Computed values

Task: estimate the PBEsol ΔSCF on r2SCAN+rVV10 geometries result for an O atom (in C2H6InO3; bonded to 2 O) of the adsorbed product of the step O-InMe2* + O3 → O-InMe(OOOMe)* (earlier: InMe3 binds at O-H and loses Me as CH4) on low-cristobalite SiO2 (101) facet terminated by single silanols at 4.9/nm² (coverage 0.61 per nm²) (remark: its lab check passed, but had no case like this; the product may have lower forms).
Answer: core-level O 1s binding energy (from the vacuum level of the adsorbate-free surface, calibrated to one measured line) 540.51 eV and core-level O 1s binding-energy shift (relative to the substrate's own line) 2.57 eV